Calculated properties

DFT-PBEsol predicts that Pd3Ag2Sn [#65] (remark: without LO-TO splitting) has a highest zone-center phonon frequency of 197 cm-1.
DFT-PBEsol predicts that SrCa3Au6Ag2 [#22] has a theoretical band gap of 0.00 eV.
MACE-MPA-0 (machine-learned potential) gives Ni12AlAs3 [#123] an elastic constant C44 of 79.33 GPa and a Poisson's ratio (Hill average) of 0.333.
HISS predicts that Sc3HfSn2C2 [P3m1] has a density of states within about 0.2 eV of the Fermi level of 0.269 states/eV per atom.
DFT-PBEsol gives the (11-20) surface plane of RhNiCu2 [#166] (film 7.7 angstroms in thickness) a surface energy of 2.26 J/m2.
M06-SX predicts that a germanium-for-aluminum substitution (site 1 of 2) in Ga3Al2BAs6 [#156] (1 in every 6 substituted) has a theoretical widest gap near the Fermi level of 0.761 eV and a theoretical gap between filled and empty levels of 0.000 eV.
LAK predicts that Pd4Pt4In [#139] (remark: doubtful: it includes the strain energy of another functional's geometry) has a formation energy of -0.21 eV/atom.
LDA+U gives a neutral manganese-on-scandium antisite in Sc2MnTeO8 [#65] (24-site supercell) a net spin moment of the cell of 10 μB and a largest spin moment on one atom of 3.634 μB.